Simulation summary

compound; method; remark; adsorption Gibbs free energy ΔG_ads(T, p) at T = 200 °C and p = 10 Pa, harmonic approximation [eV]; adsorption Gibbs free energy ΔG_ads(T, p) at T = 300 °C and p = 10 Pa, harmonic approximation [eV]; adsorption Gibbs free energy ΔG_ads(T, p) at T = 400 °C and p = 10 Pa, harmonic approximation [eV]
CH3C(CH2)OH on Rh(211); optB88-vdW//rev-vdW-DF2; the same calculation in rev-vdW-DF2 missed its lab check on binding energies; -0.47; -0.20; 0.06